1. Na₄H₄Cl₅F₃ (Cm): PET-MAD-S 1.6+D3(BJ) (machine-learned potential) shear modulus (VRH average) 8.42 GPa, modulus of elasticity (Hill average) 22.08 GPa, Γ-point frequency of the computational cell's topmost phonon branch 2449 cm-1, enthalpy of mixing ΔH_mix from the Pnnm end members NaHF₂ and NaHCl₂ 19.59 meV per atom, ν (Hill average) 0.310, longitudinal sound velocity vl (polycrystalline) 3.887 km/s
2. Cd2Si2As3P (C2): r2SCAN me* 0.12 m0
3. HfSnS₂Te₂ (P2/m): r2SCAN+rVV10 (remark: doubtful: it includes the strain energy of another functional's geometry) ΔEf -0.80 eV atom⁻¹
4. Be3ZnCd2Se3Te3 (P31m): GW (G0W0 from r2SCAN) theoretical VBM–CBM gap 2.61 eV
5. Hf₂TaNb₃C₆ (P-3m1): r2SCAN density of states within about 0.4 eV of the Fermi energy 0.308 states/eV per atom
6. (110) MoNi₂Cu surface (P4/mmm), d_slab = 3.7 Å: r2SCAN average nearest-neighbor distance 2.417 Å, film thickness measured between the outermost atomic centers 1.787 Å, shortest interatomic distance 2.400 Å
7. A15 Nb3Al (Pm-3n), Cd substituting for Al, 25% Cd: LDA (VWN) density of states within about 0.4 eV of the Fermi energy 1.226 states/eV per atom
8. MgVO₃ (Cmcm), manganese on the vanadium site, site fraction 1/8: r2SCAN substitution energy E_sub 3.43 eV
9. (0001) Ba₃IrC₃N₃ surface (P6₃/m), d_slab = 5.7 Å: r2SCAN average nearest-neighbor distance 1.766 Å, film thickness measured between the outermost atomic centers 2.819 Å, shortest interatomic distance 1.235 Å
10. Ag₂SiSe₃ (P2₁/c): PBE0 theoretical largest eigenvalue gap in the neighborhood of the Fermi level 2.386 eV, theoretical energy gap between occupied and unoccupied states 2.386 eV
11. NaRuBi₂O₆ (R3), neutral interstitial sodium, 30-atom supercell, referenced to the pure elements: SCAN (remark: doubtful: it includes the strain energy of another functional's geometry) defect formation energy -0.67 eV
12. Sr₆PtBi₂ (P-62m), neutral strontium antisite on the bismuth site, 27 atoms per supercell: rMS-RPBEl density of states within about 0.4 eV of the Fermi energy 0.685 states/eV per atom
13. (110) RbIn₄I₅ surface (I4/m), d_slab = 7.7 Å: r2SCAN+SOC ionization potential 5.36 eV
14. YV₆Sn₆ (P6/mmm), bismuth on the tin site (6-fold site), site fraction 1/18: vdW-DF2 density of states within about 0.4 eV of the Fermi energy 0.676 states/eV per atom
15. TiW (Pmmn), neutral titanium antisite on the tungsten site (next to 12 Ti and 2 W), supercell size: 32 atoms, chemical potential limit: Ti-rich: r2SCAN defect formation energy 0.37 eV
16. 1T-SnSe₂: r2SCAN+rVV10 theoretical largest eigenvalue gap in the neighborhood of the Fermi level 0.896 eV, theoretical energy gap between occupied and unoccupied states 0.896 eV; vs experiment: band gap = 1.0 eV (n-type)